Simulation summary

[PBEsol] tetragonal Ba2 Hf1 O6 Ru1 (P4/mmm), -0.8% biaxial strain parallel to (001) (remark: not the ground state; doubtful): energy relative to the unstrained cell = 2.352 meV/atom, mean in-plane stress, positive in tension = -3.237 GPa
[PET-OMat-S (machine-learned potential)] trigonal Al2 Cu1 (P-3m1), +2% biaxial strain parallel to (0001): energy relative to the unstrained cell = 5.794 meV/atom, mean in-plane stress, positive in tension = 3.182 GPa
[SevenNet-0 (machine-learned potential)] cubic Cd1 Ni2 O4 (Fd-3m), ε_biax = +1.5% in the (110) plane, all other strains zero: energy relative to the unstrained cell = 2.422 meV/atom, mean in-plane stress, positive in tension = 3.871 GPa
[MACE-MPA-0 (machine-learned potential)] monoclinic GST (Cm), uniaxially strained by +1% along [001]: energy relative to the unstrained cell = 0.402 meV/atom, uniaxial stress, positive in tension = 0.390 GPa